{"formula": "a-Si3N4 with an areal density of 4.3 per nm² for NH2 and 4.3 per nm² for NH", "case": "reaction [C7H5O2]* + Ru(tmm)(CO)3 → [C7H5O2]Ru(tmm)(CO)2* + CO (Ru(tmm)(CO)3 = tricarbonyl(trimethylenemethane)ruthenium) at a full inhibitor layer of benzoic acid (bound by PhCOOH + NH2* → C7H5O2* + NH3; 4.3 per nm²), less one molecule per cell,, surface cell area 1.16 nm²", "xc": "ωB97M-V//r2SCAN+rVV10", "remark": "not checked against measurements; its edge-sharing tetrahedra may be unusually reactive; one patch of a glass that a learned potential made; the slab has a lower form", "transition-state level, with the zero of energy at the separated reactants [eV]": 1.04, "activation barrier relative to the adsorbed state [eV]": 1.69, "reaction energy with the products still adsorbed, referenced to the separated reactants [eV]": 0.78, "reaction energy between isolated reactants and isolated products [eV]": 0.80}
{"formula": "amorphous HfO2 with 6.7×10¹⁴ OH/cm²", "case": "reaction Hf(NMe2)4 → HfC8H24N4(H)* (in which the surface's O-H bond parts, with what it took from the surface in brackets; Hf(NMe2)4 = tetrakis(dimethylamido)hafnium) at a full inhibitor layer of 3-hexyne (bound by hexyne + H* → C6H11*; 2.5 per nm²), less one molecule per cell,, surface cell area 1.19 nm²", "xc": "r2SCAN+rVV10", "remark": "not checked against measurements; an unconfirmed saddle; one patch of a glass that a learned potential made", "transition-state level, with the zero of energy at the separated reactants [eV]": -1.00, "activation barrier relative to the adsorbed state [eV]": 0.03, "change in transition-state energy on inhibition, inhibited minus uninhibited, most favourable site on each surface [eV]": 1.46}
{"formula": "silicon (100) surface, 2×1 dimer reconstruction, with one hydrogen atom on each dimer atom", "case": "reaction Si-H* + RuO4 → Si-(RuO4·H)*, surface cell area 1.18 nm²", "xc": "rev-vdW-DF2//r2SCAN+rVV10", "remark": "r2SCAN+rVV10 missed its lab check on barriers; a lower path may exist", "transition-state level, with the zero of energy at the separated reactants [eV]": -0.26}
{"formula": "amorphous SiO2 with 4.1×10¹⁴ OH/cm²", "case": "reaction O-H* + GeH4 → O-GeH3* + H2, surface cell area 1.45 nm²", "xc": "ωB97M-V//r2SCAN+rVV10", "remark": "r2SCAN+rVV10 missed its lab check on barriers; one patch of a glass that a learned potential made; the slab has a lower form", "transition-state level, with the zero of energy at the separated reactants [eV]": 1.44}
{"formula": "pristine TiN(100)", "case": "reaction [C2H5O]* + Mo(PhEt)2 → [C2H5O]Mo(PhEt)* + PhEt (Mo(PhEt)2 = bis(ethylbenzene)molybdenum) at a full inhibitor layer of ethanol (bound by EtOH → C2H5O* + ½ H2; 6.7 per nm²), surface cell area 1.78 nm²", "xc": "rev-vdW-DF2//r2SCAN+rVV10", "remark": "not checked against measurements; from a constrained structure, not a true saddle", "transition-state level, with the zero of energy at the separated reactants [eV]": 3.08}
{"formula": "amorphous ZrO2", "case": "reaction Zr-O + H2O → Zr-OH + H-O of one molecule with one Zr-O bond, at one 1.96 Å bond picked for a low product, with the attacked Zr bonded to 6 O, and the leaving O to 2 Zr at an angle of 146° to the bond", "xc": "rev-vdW-DF2 on r2SCAN+rVV10 geometries", "remark": "barely checked against measurements; a learned potential made the glass; other bonds change too; probably about 0.2 eV too low, to judge by coupled cluster on molecules; the search is unsure in glasses with a metal; the attacked bond doesn't fully break", "barrier height ΔE‡ relative to the infinitely separated molecule and glass [eV]": -0.12, "E_a (from the molecule's lowest state next to the bond) [eV]": 0.55}
{"formula": "amorphous Ta2O5 with 4.7×10¹⁴ OH/cm²", "case": "reaction MoF6 → MoF5* + F* (with one of the surface's O pulled off it and onto the Mo in the product's settled form), surface cell area 1.27 nm²", "xc": "HSE06-D3(BJ)//r2SCAN+rVV10", "remark": "r2SCAN+rVV10 missed its lab check on barriers; one patch of a glass that a learned potential made; the slab has a lower form", "transition-state level, with the zero of energy at the separated reactants [eV]": -0.97}
{"formula": "bare Ru(0001)", "case": "reaction Mo(C6H6)2 → C12H11Mo* + H* (by C-H scission), 1.01 nm² cell", "xc": "RPBE//r2SCAN+rVV10", "remark": "r2SCAN+rVV10 missed its lab check on barriers; a structure isn't fully relaxed; crowded by its periodic images", "transition-state level, with the zero of energy at the separated reactants [eV]": -0.13}
{"formula": "pristine W(110)", "case": "reaction Hf(NMe2)4 → C8H23HfN4* + H* (by C-H scission; Hf(NMe2)4 = tetrakis(dimethylamido)hafnium) at a full inhibitor layer of butanal (bound by butanal → C4H7O* + ½ H2; 4.0 per nm²), less one molecule per cell,, surface cell area 1.48 nm²", "xc": "r2SCAN+rVV10", "remark": "not checked against measurements", "transition-state level, with the zero of energy at the separated reactants [eV]": -0.45, "activation barrier relative to the adsorbed state [eV]": 0.73, "change in transition-state energy on inhibition, inhibited minus uninhibited, most favourable site on each surface [eV]": 3.17, "reaction energy with the products still adsorbed, referenced to the separated reactants [eV]": -1.46}
{"formula": "amorphous Al2O3 with 7.2 OH per nm²", "case": "reaction RuCpEt(CO)2 → Ru(C5H5)Et(CO)* + CO (RuCpEt(CO)2 = dicarbonyl(cyclopentadienyl)(ethyl)ruthenium), 1.11 nm² cell", "xc": "HSE06-D3(BJ)//r2SCAN+rVV10", "remark": "r2SCAN+rVV10 missed its lab check on barriers; one patch of a glass that a learned potential made; the slab has a lower form", "transition-state level, with the zero of energy at the separated reactants [eV]": 1.15}
{"formula": "pristine Mo(110)", "case": "reaction GaMe3 → C3H8Ga* + H* (by C-H scission; GaMe3 = trimethylgallium), surface cell area 1.12 nm²", "xc": "optB88-vdW//r2SCAN+rVV10", "remark": "r2SCAN+rVV10 missed its lab check on barriers", "transition-state level, with the zero of energy at the separated reactants [eV]": -1.07}
{"formula": "porous organosilicate glass (SiCOH) with a CH3:Si ratio of 2:3 (Si27C18O45H54 model)", "case": "reaction Si-O + HCl → Si-Cl + H-O of one molecule with one Si-O bond, representative scissile bond of 1.62 Å, attacked Si center bearing 3 O and 1 C, departing O 2-fold coordinated by Si with a bond angle of 141°", "xc": "r2SCAN on r2SCAN+rVV10 geometries", "remark": "barely checked against measurements; the glass is a bond-switching model; probably about 0.2 eV too low, to judge by coupled cluster on molecules", "barrier height ΔE‡ relative to the infinitely separated molecule and glass [eV]": 1.31, "E_a (from the molecule's lowest state next to the bond) [eV]": 1.53}